Calculated properties

a-InGaZnO₄, reaction Zn-O + HF → Zn-F + H-O of one molecule with one Zn-O bond, at one 2.08 Å bond picked as typical, with the attacked Zn bonded to 5 O, and the leaving O to 3 Zn and 1 In at angles of 86°, 110° and 116° to the bond, in the product; r2SCAN+rVV10 (remark: a learned potential made the glass; other bonds change too; the molecule falls apart with no barrier); Zn···O separation of the attacked centre and the leaving atom 2.92 angstrom; Zn(attacked)–F(molecule) distance 2.31 angstrom; distance d(F–H) between the molecule's F and the H being transferred 2.60 angstrom; r(leaving O···transferred H) 1.00 angstrom
amorphous Zn2SiO4, reaction Zn-O + H2O → Zn-OH + H-O of one molecule with one Zn-O bond, at one 2.09 Å bond picked for a low product, with the attacked Zn bonded to 4 O, and the leaving O to 1 Si and 2 Zn at angles of 97° and 137° to the bond, with the molecule beside it, before it reacts; r2SCAN+rVV10 (remark: a learned potential made the glass); Zn···O separation of the attacked centre and the leaving atom 2.21 angstrom; Zn(attacked)–O(molecule) distance 2.03 angstrom; distance d(O–H) between the molecule's O and the H being transferred 0.98 angstrom; r(leaving O···transferred H) 2.60 angstrom